Simulation summary

Compound	Functional	Shortest adsorbate-to-substrate C–Ir bond distance [angstrom]	Maximum C-H bond length within the adsorbate [angstrom]	Longest C-C bond length in the adsorbate [angstrom]
CH₃CHCH₂* on Ir(211)	rev-vdW-DF2	2.12	1.11	1.52